Computed values

bare AlN(10-10), F atom (bonded to S, and to Al of the surface) of intact adsorbed SF6, coverage 1.08 per nm² by r²SCAN+rVV10 (remark: at best metastable, as a reacted form is lower) => interatomic distance between bonded F and S atoms 1.65 Å, F–Al(surf) bond length 2.13 Å, vertical distance above the highest heavy atom of the adsorbate-free surface 1.8 Å
pristine Ir(111), F atom (in F3S; bonded to S; one of 3 alike) of reacted SF6 (split into F3S (on Ir) and 3 × F (on Ir)), coverage 0.98 × 10¹⁴ cm⁻² by r²SCAN+rVV10 (remark: other products may be lower) => interatomic distance between bonded F and S atoms 1.55 Å, vertical distance above the highest heavy atom of the adsorbate-free surface 3.1 Å
clean NiSi(010) slab (Miller indices referred to the Pnma cell with b shortest), F atom (in F3S; bonded to S; one of 3 alike) of reacted SF6 (split into F3S (on Ni) and 3 × F (on Si)), coverage 0.89 × 10¹⁴ cm⁻² by r²SCAN+rVV10 (remark: the thin slab distorts; the surface is metastable, as it has a lower form; other products may be lower) => interatomic distance between bonded F and S atoms 1.57 Å, vertical distance above the highest heavy atom of the adsorbate-free surface 3.0 Å
CoSi2(111) (bare, Si-Co-Si termination), F atom (in FS; bonded to S) of reacted SF4 (split into FS (on Co and Si) and 3 × F (on Si)), coverage 0.91 × 10¹⁴ cm⁻² by r²SCAN+rVV10 (remark: other products may be lower) => interatomic distance between bonded F and S atoms 1.65 Å, vertical distance above the highest heavy atom of the adsorbate-free surface 2.3 Å